DFT results

[DD-PBE0 on HSE06 geometries] diamond cubic Si (Fd-3m), Ge on Si's site next to interstitial C, charge +1, spin 1/2, about Cs symmetry, nucleus: Si with 4 Si at 2.29 to 2.36 Å, 3.39 Å from the atom with the most spin, mean of 2 alike (remark: sensitive to the k-mesh; rough, as it's sensitive to the k-mesh; the isotropic part lacks core polarization): ²⁹Si isotropic hf coupling (Axx + Ayy + Azz)/3 = -33.4 MHz, anisotropic ²⁹Si hyperfine constant b (A∥ = a + 2b) = -5.09 MHz
[hybrid DFT (HSE06)] 4H-SiC (P63mc), Mg on Si's site next to a vacancy of C, 4H polytype, charge +1, spin 1/2, on the hexagonal site of Si and the quasi-cubic site of C, about C1 symmetry, nucleus: Si with 4 C at 1.85 to 1.89 Å, 1.85 Å from the atom with the most spin, mean of 2 alike (remark: the isotropic part lacks core polarization): ²⁹Si isotropic hf coupling (Axx + Ayy + Azz)/3 = 27.3 MHz, anisotropic ²⁹Si hyperfine constant b (A∥ = a + 2b) = -1.10 MHz
[PBEsol on HSE06 geometries] beta-Si3N4 (P63/m), vacancy of N, charge +2, spin 1/2, on the N site with 3 Si at a mean 1.73 Å, about Cs symmetry, nucleus: Si with 3 N at 1.68 Å, 3.5 Å from the atom with the most spin (remark: this charge is never the stable one; the isotropic part lacks core polarization): ²⁹Si isotropic hf coupling (Axx + Ayy + Azz)/3 = -87.9 MHz, anisotropic ²⁹Si hyperfine constant b (A∥ = a + 2b) = -12.2 MHz
[r²SCAN on HSE06 geometries] zinc blende SiGe (F-43m, no. 216), (V(Si)–V(Ge)) defect complex, an ordered alloy, charge -1, spin 1/2, about C1 symmetry, nucleus: Si with 4 Ge at 2.39 to 2.42 Å, 2.39 Å from the atom with the most spin (remark: the ground state is unsure; sensitive to the k-mesh; the isotropic part lacks core polarization): ²⁹Si isotropic hf coupling (Axx + Ayy + Azz)/3 = -20.4 MHz, anisotropic ²⁹Si hyperfine constant b (A∥ = a + 2b) = -4.57 MHz